Computed values

Within PBE, SnSeS (space group Imma) is found to have a V/N of 26.8 Å³/atom.